Formula; Space group; System; Method; Remark; Result
θ-Al2O3; C2/m; Si on Al's site next to Si on Al's site, in its lowest form at each charge; DD-r²SCAN; "the pair may not be bound; not checked against measurements"; "lowest principal elastic dipole moment at charge +2 and E_F = E_v (positive sign: defect expands the lattice) -9.5 eV; P_2 (principal elastic dipole components ordered P_1 ≤ P_2 ≤ P_3, positive = expansive), q = +2, E_F = E_VBM -3.8 eV; maximum principal elastic dipole, charge +2, E_F − E_VBM = 0 (positive for expansion) -0.8 eV"
BN; F-43m; C on B's site next to C on B's site, in its lowest form at each charge; HSE; "the pair may not be bound; not checked against measurements"; "Ω_rel for q = +2 with E_F at the valence-band maximum -2.0 Å³; ΔV_rel (q = +2, E_F = E_C) -1.0 Å³; lower bound over defect orientations of the formation energy change per unit tensile biaxial strain in the (001) plane, charge +2, Fermi level at VBM 76 meV/%; maximum dE_f/dε over defect orientations for biaxial tensile strain in the (001) plane, q = +2, E_F at the VBM 89 meV/%; lowest slope of formation energy vs. tensile strain among defect orientations, uniaxial stress along [110], charge +2, Fermi level at the valence band maximum 38 meV/%; maximum strain derivative of the defect formation energy over orientations, uniaxial tension along [110], charge state +2, Fermi level at the VBM 49 meV/%"
Rh(acac)3* → Rh(CH₃C(O)CHC(CH₂)O)(acac)2* + H* step on rhodium (211) bearing 4.5 adsorbed Si atoms per nm²; -; 1.78 nm² cell, acac: acetylacetonate; RPBE//rev-vdW-DF2; the reactant is unbound in this method, so this means little; activation energy from the adsorbed reactant 0.64 eV
alpha-quartz GeO₂; -; oxygen-site sulfur (S_O), charge +1, spin 1/2, about C1 symmetry, nucleus: Ge with 3 O at 1.72 Å and 1 S at 2.26 Å, 2.26 Å from the atom with the most spin, mean of 2 alike; HSE; "a lower, rearranged state exists; the isotropic part lacks core polarization"; "⁷³Ge Fermi contact hyperfine interaction 9.28 MHz; ⁷³Ge anisotropic hf coupling A_aniso (A∥ = A_iso + 2A_aniso) 0.52 MHz"
amorphous In-Zn oxide (In:Zn = 1:5); -; "Zn atom (bonded to 4 O; 2.75 Å from the defect) at interstitial H (charge -1; as a hydroxyl; nearest metals Zn at 2.5 Å, Zn at 2.5 Å, Zn at 2.6 Å, Zn at 2.7 Å and In at 2.9 Å)"; r²SCAN; "not checked against measurements; a learned potential made the glass; it may ionize in a larger cell; metals trap two of the electrons, and in HSE06 such forms are almost never as stable as charge +1; includes a lasting rearrangement of the glass; without the cell's charged background, about 0.2 eV higher per unit of positive charge; with the core hole its sign may differ"; "initial-state chemical shift of the Zn 1s binding energy from its mean in the defect-free film -0.18 eV; Zn 1s binding energy shift without final-state effects, relative to the same atom in the absence of the defect 0.04 eV"
InGaZnO₄; P2/m; zinc-nitrogen pair (Zn_Ga–N_O), with its cations ordered, on the O site with 2 Ga + 2 Zn neighbours at a mean 1.99 Å, net spin 2 μB at charge +2 and 1 μB at charge +1, in a metastable form at charge +2; DD-r²SCAN + one-dimensional multiphonon theory with HSE06 coupling; "one charge is never the lowest (negative U); from an extrapolated curve; other routes probably dominate; such values missed their lab check badly, and real capture can be far faster"; direct multiphonon-emission cross section for valence-band hole capture at room temperature, q = +1 5.3e-20 cm²
HfO₂:(Si,Ti) in the polar Pca2₁ phase, on 6.25% and 6.25% of cation sites respectively; -; stress-free, one quasi-random Hf28Si2Ti2O64 cell, uniform polarization reversal with oxygen crossing the cation planes, through Pbcm; r²SCAN+rVV10; the polar phase is strongly distorted; "cell volume per cation at the saddle point 32.18 Å³; theoretical bandgap energy (at the transition state) 3.56 eV"
MgZn₇Se₈; F4̄3m; zinc-site sodium (Na_Zn), an ordered alloy, on the 24g site with 4 Se neighbours at a mean 2.46 Å; r²SCAN; -; net atomic charge of Na from Bader analysis, defect charge state -1 0.82 e
amorphous HfO₂ with one added Fe atom; -; charge +3, Fermi level at mid-gap, mean over cells' lowest sites; DD-PBE0 on r²SCAN geometries; "not checked against measurements; a learned potential made the glass; the glass settled further in some cells"; solution energy with a gas-phase Fe atom as reference -3.31 eV
reactant adduct in the vapor-phase protolysis step Al(CH₃O)Cl₂ + CH₃OH → Al(CH₃O)₂Cl + HCl; -; singlet; ωB97M-V//ωB97X-D3(BJ); not checked against measurements; relative enthalpy at 298 K (vs. separated reactants) -121.2 kJ/mol
acid hydrolysis of the Si–Ge bond in the SiGe cluster model SiH(OH)₂-GeH₃ by aqueous H₃O⁺; -; 3 further explicit waters, etchant at 1 mol/L, direct path with no adduct; PBE0-D3(BJ)/SMD//B3LYP-D4; "this method missed its lab check; probably too high, as the hydronium must stay beside the bond"; "Gibbs free energy of the reactant complex relative to the separated reactants at 25 °C 25.5 kJ/mol; ΔG‡(TS1) from separated reactants for Si–O formation, Si–Ge cleavage and H transfer at 25 °C 121.0 kJ/mol; intermediate free energy referenced to the free reactants (bond broken, entering group bonded to the centre, 25 °C) 94.4 kJ/mol; G_rel of the 2nd TS (2 H transfers, T = 25 °C, zero at isolated reactants) 90.6 kJ/mol; G_rel of the product complex (25 °C, reference: infinitely separated reactants) -43.5 kJ/mol"
Si2N2O; Cmc21; F on O's site next to O on N's site, charge +1, spin 1/2, about C1 symmetry, nucleus: O with 3 Si at 1.72 to 1.86 Å, part of the defect, 1.86 Å from the atom with the most spin; HSE; this charge is never the stable one; site-projected net spin of p character (PAW sphere) 0.060 electrons
CoAl(001)/KNbO₃(001)/CoAl(001) capacitor (P4mm film, Co-terminated electrodes) under short-circuit boundary conditions; -; 16 cation planes thick, ending in NbO2 below and KO above, CsCl-type CoAl strained to fit the film, abrupt single-domain model, polarized toward the top interface; LDA on r²SCAN+rVV10 geometries; "not checked against measurements; carriers spilled into the film in r2SCAN+rVV10, so barriers and fields reflect a pinned band edge, not the interface"; electric field across the film thickness (negative when opposing the polarisation) -1.7 MV/cm
transition state of Si penetration into the ferromagnetic Ni(100) surface; -; 1.8 Si atoms/nm², between its most stable site on the surface and that 2.15 to 4.3 Å deep; rev-vdW-DF2; the saddle leads to a state with a displaced host atom; "h_Si above the clean-surface top atomic plane -3.68 Å; closest silicon–nickel contact distance 2.04 Å; Bader charge on Si 1.15 e; change in the slab's magnetic moment -2.6 Bohr magnetons"
GeAsSe; Pnna; manganese in an interstitial position (Mnᵢ); r²SCAN+rVV10 with HSE06 band edges; a lower state may be missing; highest stable charge state 2 e
otherwise clean InSb(110) surface; -; "reaction AsH3(g) + CH3* → AsH2* + CH4(g) (exchange with a surface group; the molecule's H atom bonds to the surface group's C atom, and the rest of the molecule stays on the surface) at a surface In atom, a neighbouring Sb bears H, 1.80 nm² cell"; r²SCAN+rVV10; not checked against measurements; "activation barrier relative to the adsorbed state 0.96 eV; E_TS relative to separated reactants 0.38 eV; reverse barrier height with respect to the products in their adsorbed state 1.54 eV"
Ti₂N; P4₂/mnm; Fe dissolved, rich limits set by the pure elements or spontaneous vacancies, ignoring other compounds; RPBE on r²SCAN geometries; the same calculation in r2SCAN missed its lab check; "equilibrium activation energy Q for diffusion via Ti vacancies in the Ti-rich limit, measured from its lowest-energy site 5.37 eV; equilibrium activation energy for diffusion by the Ti vacancy mechanism, relative to its most stable site (N-rich limit) 3.49 eV"
AlH(CH₃)₂F adsorbed on the Al/Ru-terminated RuAl(110) surface; -; -; rev-vdW-DF2; -; "d(Al_ads–Ru_surf), shortest 2.52 Å; minimum Al-Al bond length between adsorbate and surface 2.77 Å; d(C_ads–Ru_surf), shortest 2.34 Å; d(F_ads–Al_surf), shortest 2.12 Å; d(H_ads–Ru_surf), shortest 1.81 Å; d(H_ads–Al_surf), shortest 1.85 Å"
migration of the O atom deeper into ZrSi₂ at its Si-terminated (021) surface; -; axes c < a < b, 1.6 O atoms/nm², from its most stable site up to 2.58 Å deep to that 2.58 to 5.16 Å deep; rev-vdW-DF2; "not checked against measurements; not the effective barrier, as the route passes a lower minimum that would trap the atom"; energy of the saddle point relative to the starting site, without zero-point energy 1.10 eV
SiO₂(101) (α-cristobalite, 4.9 single silanols/nm²); -; "band of the rock of CH3 bonded to Si (the highest in wavenumber of 3 such; 3 modes per cell) at the reacting site before the step O-SiMe3* + Si2Cl6 → O-Si(SiCl3)Cl2* + SiMe3Cl (earlier: SiMe3(NMe2) binds at O-H and loses NMe2 as HNMe2; SiCl3 = trichlorosilyl), 1.6 nm² cell"; rev-vdW-DF2; such values missed their lab check in r2SCAN+rVV10; ω_harm (intensity-weighted mean) 839 cm^-1
Al₂O₃ on (0001) Al₀.₂₅Ga₀.₇₅N; -; "O atom (bonded to 2 Al at 1.82 to 1.83 Å and 1 Ga at 1.95 Å; 2.5 Å from the defect's centre; 1.0 Å into the amorphous Al2O3 from the interface at the Ga face (0001) of Al0.25Ga0.75N) at an O vacancy (charge +1; spin moment 1 μB; 3.0 Å into the amorphous Al2O3 from the interface at the Ga face (0001) of Al0.25Ga0.75N) in a stack"; PBEsol ΔSCF on HSE06 geometries; "atoms' shifts narrowly missed their lab check; one small model of the interface; the glass has partly ordered"; "initial-state component of the O 1s CLS vs. the same atom in the defect-free cell 0.75 eV; contribution of final-state screening to the oxygen 1s XPS shift compared with the same atom without the defect -0.25 eV"
AlAs; F4̄3m; in shear on (001) along [100], other stresses relaxed; GGA-PBEsol; -; "true shear stress at a shear strain of 1.4% 0.73 GPa; true shear stress at a shear strain of 3.5% 1.81 GPa; true shear stress at a shear strain of 7% 3.61 GPa; true shear stress at a shear strain of 10.5% 5.36 GPa; true shear stress at a shear strain of 14% 7.09 GPa; true shear stress at a shear strain of 17.5% 8.61 GPa"
beta-Si₃N₄; -; silicon-site titanium (Ti_Si), neutral; r²SCAN + T-matrix; "not checked against measurements; this method makes the pure crystal's conductivity far too high"; lowest resonant phonon-scattering frequency, sharp or broad, from the scattering phase shifts 5.4 THz
double-layer MoSSe with AbA BcB stacking order and Se-terminated outer surfaces (planes Se, Mo, S, S, Mo, Se); -; at +4% biaxial strain, sites lettered from the bottom, anions in capitals; optB86b-vdW; not checked against measurements; theoretical bandgap energy 0.25 eV
zircon-type ZrSiO₄; -; oxygen vacancy (V_O), net spin 0 μB at charge 0 and 1 μB at charge -1; r²SCAN; such energies were too low in their lab check; "vertical optical ionization energy, electron to the conduction band, initial charge state -1 0.91 eV; vertical transition energy for radiative hole capture, initial charge state -1 4.32 eV"
reaction Al(EtCp)(CH3)2* → Al(CH3)2* + (EtCp)* on Al/Co-terminated CoAl(110); -; -; harmonic transition-state theory on r²SCAN+rVV10//rev-vdW-DF2; "the same calculation in rev-vdW-DF2 missed its lab check on barriers; an adsorbate's ring lies on the surface, and has nearly left its metal; the energy of spin polarization is rev-vdW-DF2's; only an estimate, as no saddle converged; the slab's lower magnetic state isn't used"; "log10 of the forward rate coefficient in s⁻¹ at 200 °C 10.5; log10 of the forward rate coefficient in s⁻¹ at 300 °C 11.1; log10 of the forward rate coefficient in s⁻¹ at 400 °C 11.6"
amorphous indium-zinc oxide (1:3 In:Zn); -; "Zn atom (bonded to 4 O; to 5 O without the defect; 2.26 Å from the defect) at an O vacancy with one H 2.1 Å away (charge -1; as H on metal; the missing O was bonded to 2 In and 2 Zn; the metals nearest to the vacant site are Zn at 1.7 Å, In at 2.0 Å, Zn at 2.3 Å, In at 2.6 Å and Zn at 2.6 Å)"; r²SCAN; "such values missed their lab check; a learned potential made the glass; it may ionize in a larger cell; metals trap two of the electrons, and in HSE06 such forms are almost never as stable as charge +1"; "⁶⁷Zn quadrupolar coupling constant C_Q -12.7 MHz; EFG tensor asymmetry 0.61"
fluorinated monoclinic HfO2(-111), with 18.3 F per nm²; -; "surface Hf atom (bonded to 5 F and 3 O; 2.0 Å below the adsorbate-free surface's top heavy atom) beside intact adsorbed SiMe3(OMe), coverage 0.76 per nm²"; PBEsol ΔSCF on r²SCAN+rVV10 geometries; "its lab check passed, but had no case like this; the surface is metastable, as it has a lower form; its calibration, in a metal, may not carry over; a bond of the surface opens; less sure for a transition metal in a compound"; Hf 4f7/2 BE (vs. E_vac of the adsorbate-free surface, one-point calibration to experiment) 24.03 eV
OsAl; Pm3̄m; freestanding 4.03 nm thick membrane with (110) surface orientation, made, 19 atomic layers; r²SCAN; not checked against measurements; "excess energy with respect to bulk at 0 K 0.110 eV atom⁻¹; surface excess energy based on nominal area at 0 K 2.64 J m⁻²"
gas-phase reaction Rh(tfac)3 → Rh(tfac)2 + tfac; -; tfac: trifluoroacetylacetonato; a collision-limit estimate on ωB97M(2)//PBE0-D3(BJ); not checked against measurements; upper limit of log10 k∞ (k∞ in s⁻¹) at 400 °C -2.8
gas-phase dissociative ionization e⁻ + GeCl2(PMe3) → GeCl2⁺ + PMe3 + 2 e⁻; -; -; CCSD(T)//ωB97X-D3(BJ); not checked against measurements; thermodynamic threshold energy at 0 K 11.26 eV
Mo₂C; Pbcn; indium in an interstitial position (Inᵢ); r²SCAN; -; "Bader charge on In 0.13 e; In magnetic moment 0 Bohr magnetons; relaxation volume ΔV_rel 20.1 Å³; d_min(In-Mo) 2.52 Å; d_min(In-C) 2.59 Å"